Simulation summary

- Hf<sub>2</sub>Ge (#140), (1 0 1) facet, 10.2 Å slab: PBEsol specific surface energy 2.19 J m⁻²